DFT results

[r2SCAN+rVV10] P4/nmm TaMoN(001) on Fm-3m TiC(100), fit 2: work of separation W_sep = 1.58 J/m², shortest film–substrate distance = 2.34 angstrom, contact potential difference = -1.90 eV
[r2SCAN+rVV10] Cu(100) with an Y₂C(0001) overlayer, lattice match 3: work of separation W_sep = 2.83 J/m², shortest film–substrate distance = 2.71 angstrom, contact potential difference = -0.640 eV
[r2SCAN+rVV10] Fd-3m Ge(111) on Pnma YF3(101): work of separation W_sep = 0.515 J/m², shortest film–substrate distance = 1.91 angstrom, potential step due to the interface dipole = 0.667 eV
[r2SCAN+rVV10] P21/c Ca3WO6(10-1) on Pm-3m BaSnO3(110): work of separation W_sep = 2.75 J/m², shortest film–substrate distance = 1.98 angstrom, potential step due to the interface dipole = -0.351 eV
[r2SCAN+rVV10] CoSi₂(110) with a MnPt(110) overlayer: work of separation W_sep = 3.82 J/m², shortest film–substrate distance = 2.34 angstrom, contact potential difference = -0.452 eV
[r2SCAN+rVV10] Pnma Ni2Si(001) on Pm-3m ScAl3(110): work of separation W_sep = 3.35 J/m², shortest film–substrate distance = 2.35 angstrom, contact potential difference = 1.30 eV
[r2SCAN+rVV10] Ga₄GeO₈(201̄) with a Zr(101̄1) overlayer, lattice match 2 (remark: this method failed a lab check: work of separation): work of separation W_sep = 1.75 J/m²
[r2SCAN+rVV10] Sr-ended orthorhombic perovskite-type SrZrO₃(101) with a Mo(110) overlayer (remark: this method failed a lab check: a work of adhesion's change between two substrates): work of separation W_sep = 1.09 J/m², work of adhesion (capped at twice the metal surface energy) = 1.09 J/m², Young–Dupré contact angle = 133 degrees